Calculated properties

triclinic CuAgAl2Se2Te2 in P1, No. 1 by DFT (LDA) => mixing energy relative to CuAlSeTe and AgAlSeTe in the Cc structure 5.322 meV atom⁻¹, directionally averaged hole effective mass (harmonic mean) 0.261 m_0